Compound, Space group, Case, Functional, Result
ZnSnBi2(110) slab, No. 122, 6.9 Å thick film, PBEsol, theoretical bandgap 0.00 eV
ScAuAgGa, -, "(110) film, ~9 Å thick, outermost Ag replaced by Cu", PBEsol, work function 4.01 eV
gamma-TeO2(100) slab, -, 8.6 Å thick film, r2SCAN, surface formation energy 0.55 J/m^2
NbW3CN3, No. 8, "Bi on the W site (BiW) (next to 1 C and 5 N), 1 of 9 replaced", r2SCAN+SOC, D(E) averaged from about 0.4 eV below to about 0.4 eV above E_F 0.304 states/eV per atom